Hf3N2O3 (Cmcm), C substitutional on N (CN), with 25% carbon / WC (remark: doubtful) / net μ_spin per cell: 1 μ_B / maximum local spin moment: 0.655 μ_B
NaCrSe2 (R-3m), Mg substitutional on Cr (MgCr), with 14.3% magnesium / GGA-PBEsol / net μ_spin per cell: 17 μ_B / maximum local spin moment: 2.907 μ_B
wurtzite aluminum arsenide (P63mc), Sn substitutional on As (SnAs), 1 in every 18 substituted / PBE+D3(BJ) (remark: doubtful) / net μ_spin per cell: 0.491 μ_B / maximum local spin moment: 0.142 μ_B
Na2Pt (Cmcm), Co substitutional on Pt (CoPt), +1.5% (10-10) epitaxial strain, dopant fraction 1/8 / GGA-PBE (remark: doubtful: the moment doesn't fit the electron count, so bands are partly filled on this k-mesh) / net μ_spin per cell: 1.598 μ_B / maximum local spin moment: 1.923 μ_B
Na2SeO4 (Fddd), neutral Na vacancy, 28-atom cell / GGA-PBE / net μ_spin per cell: 1 μ_B / maximum local spin moment: 0.060 μ_B
AuBr (gold(I) bromide) (Fddd), S substitutional on Br (SBr), doped with 25% sulfur and biaxially strained by +2% in the (110) plane / PBE+D3(BJ) / net μ_spin per cell: 0.994 μ_B / maximum local spin moment: 0.388 μ_B
HfSSe (P3m1), Br substitutional on S (BrS), 1 in every 9 substituted / LAK (remark: doubtful) / net μ_spin per cell: 0.427 μ_B / maximum local spin moment: 0.034 μ_B
InAlO3 (Cm), neutral In-site vacancy (VIn) (4-fold site), supercell of 30 atoms / r²SCAN / net μ_spin per cell: 3 μ_B
GeSi3O8 (Immm), Bi substitutional on Si (BiSi) (site 1 of 2), 1 in every 9 substituted / PBE+D3 (remark: doubtful) / net μ_spin per cell: 0.332 μ_B / maximum local spin moment: 0.080 μ_B
H2NiO2 (P-3m1), Cu substituting for Ni, 1 in 9 / rev-vdW-DF2 (remark: doubtful: the moment doesn't fit the electron count, so bands are partly filled on this k-mesh) / net μ_spin per cell: 15.93 μ_B / maximum local spin moment: 1.583 μ_B
SrSO3 (strontium sulfite) (P21/m), vanadium substitutional on S, 1 in every 6 substituted / r²SCAN / net μ_spin per cell: 1 μ_B / maximum local spin moment: 0.543 μ_B
ZrTiO4 (C2/m), V substituting for Ti, 1 in 6 / r²SCAN / net μ_spin per cell: 1 μ_B